{"formula": "monoclinic hafnium oxide", "sg": "P21/c, #14", "case": "phosphorus at the oxygen position, charge 0, spin 1/2, on the O site with 3 Hf at a mean 2.08 Å, about C1 symmetry, nucleus: O with 4 Hf at 2.16 to 2.24 Å, 2.76 Å from the atom with the most spin", "xc": "r2SCAN on HSE06 geometries", "remark": "this charge is never the stable one", "quadrupole coupling eQVzz/h of ¹⁷O [MHz]": -0.54, "net spin on the atom (in its Voronoi cell) [electrons]": 0.077}
{"formula": "α-alumina", "sg": "R-3c, #167", "case": "nitrogen at the oxygen position next to interstitial hydrogen, charge -1, spin 1/2, about C1 symmetry, nucleus: O with 4 Al at 1.86 to 1.97 Å and 1 H at 2.02 Å, 2.02 Å from the atom with the most spin", "xc": "r2SCAN on HSE06 geometries", "remark": "this charge is never the stable one", "quadrupole coupling eQVzz/h of ¹⁷O [MHz]": 2.15, "net spin on the atom (in its Voronoi cell) [electrons]": 0.052}
{"formula": "quartz (silica)", "sg": "P3221, #154", "case": "zirconium at the silicon position next to an oxygen-site vacancy, charge -1, spin 1/2, about C1 symmetry, nucleus: O with 2 Si at 1.61 to 1.62 Å, 3.55 Å from the atom with the most spin", "xc": "r2SCAN on HSE06 geometries", "quadrupole coupling eQVzz/h of ¹⁷O [MHz]": -5.24, "net spin on the atom (in its Voronoi cell) [electrons]": 0.026}
{"formula": "IGZO", "sg": "P2/m, #10", "case": "indium-site vacancy, Ga and Zn ordered in rows, charge 0, spin 1/2, on the In site with 6 O at a mean 2.19 Å, about C1 symmetry, nucleus: O with 1 O at 1.31 Å, 1 Zn at 2.22 Å and 1 In at 2.39 Å, 1.31 Å from the atom with the most spin", "xc": "HSE06", "remark": "the state is in doubt; the sign means little, as η is near 1", "quadrupole coupling eQVzz/h of ¹⁷O [MHz]": -14.1, "field-gradient asymmetry η": 0.91}